{"compound": "Al2Y2ScN5", "space_group": "R3m, no. 160", "system": "lattice parameters set to ScIn2Al2N5 values", "method": "DFT (PBE)", "hole conductivity effective mass (directional harmonic mean) [m_0]": 2.555}
{"compound": "Ta2LuYO8", "space_group": "C2, no. 5", "system": "biaxially strained by -1.2% in the (001) plane", "method": "r2SCAN meta-GGA", "hole conductivity effective mass (directional harmonic mean) [m_0]": 1.836, "E_strained − E_unstrained [meV per atom]": 3.281, "average in-plane stress (σ_xx + σ_yy)/2 (tensile > 0) [GPa]": -3.293}
{"compound": "In4AlP5", "space_group": "R3m", "method": "DFT (PBE)", "hole conductivity effective mass (directional harmonic mean) [m_0]": 0.163}
{"compound": "cubic ZrPbO3", "space_group": "Pm-3m, no. 221", "method": "r2SCAN meta-GGA", "remark": "doubtful", "hole conductivity effective mass (directional harmonic mean) [m_0]": 1.586}
{"compound": "thortveitite-type Cd2As2O7", "space_group": "C2/m, no. 12", "system": "biaxially strained by +0.75% in the (001) plane", "method": "DFT-LDA", "hole conductivity effective mass (directional harmonic mean) [m_0]": 1.533, "E_strained − E_unstrained [meV per atom]": 0.457, "average in-plane stress (σ_xx + σ_yy)/2 (tensile > 0) [GPa]": 0.732}
{"compound": "Al2ScBiO6", "space_group": "I-42m, no. 121", "method": "DFT (PBE)", "hole conductivity effective mass (directional harmonic mean) [m_0]": 1.029}
{"compound": "CdZnSe2", "space_group": "P-4m2", "system": "+2% biaxial strain in the (001) plane", "method": "AM05", "hole conductivity effective mass (directional harmonic mean) [m_0]": 0.187}
{"compound": "Al2Ga4P5As", "space_group": "Cm, no. 8", "system": "biaxially strained by -1% in the (001) plane", "method": "RPBE", "hole conductivity effective mass (directional harmonic mean) [m_0]": 0.287, "E_strained − E_unstrained [meV per atom]": 2.049, "average in-plane stress (σ_xx + σ_yy)/2 (tensile > 0) [GPa]": -1.455}
{"compound": "Ga3AlN4", "space_group": "Imm2, no. 44", "method": "PBE+D3(BJ)", "remark": "doubtful", "hole conductivity effective mass (directional harmonic mean) [m_0]": 1.677}
{"compound": "In2TeSe", "system": "sheet", "method": "r2SCAN+D3(BJ)", "hole conductivity effective mass (directional harmonic mean) [m_0]": 0.238}
{"compound": "ZrTiSr2O6", "space_group": "P4/mmm, no. 123", "method": "r2SCAN+rVV10", "remark": "doubtful", "hole conductivity effective mass (directional harmonic mean) [m_0]": 1.312}
{"compound": "VTaO5", "space_group": "P2_1/m, no. 11", "system": "-1% uniaxial strain parallel to [100]", "method": "DFT (PBE)", "hole conductivity effective mass (directional harmonic mean) [m_0]": 2.412}
{"compound": "In4YN5", "space_group": "C2/m, no. 12", "method": "DFT (PBEsol)", "hole conductivity effective mass (directional harmonic mean) [m_0]": 0.481, "arithmetic mean of the Voigt and Reuss shear moduli [GPa]": 96.67, "VRH Young's modulus [GPa]": 244.5, "ν_VRH": 0.265, "aggregate compressional wave velocity V_P [km/s]": 6.163}
{"compound": "K3S2O", "space_group": "P3, no. 143", "system": "biaxially strained by +0.8% in the (0001) plane", "method": "DFT (PBE)", "remark": "doubtful", "hole conductivity effective mass (directional harmonic mean) [m_0]": 3.649}
{"compound": "Zn5Mg3O8", "space_group": "Pm, no. 6", "system": "+2% uniaxial deformation along [001], cell otherwise fixed", "method": "DFT (PBE)", "hole conductivity effective mass (directional harmonic mean) [m_0]": 0.775}
{"compound": "GaAl3N4", "space_group": "Pm", "system": "-2% biaxial strain in the (010) plane", "method": "r2SCAN meta-GGA", "hole conductivity effective mass (directional harmonic mean) [m_0]": 0.688, "E_strained − E_unstrained [meV per atom]": 11.28, "average in-plane stress (σ_xx + σ_yy)/2 (tensile > 0) [GPa]": -8.491}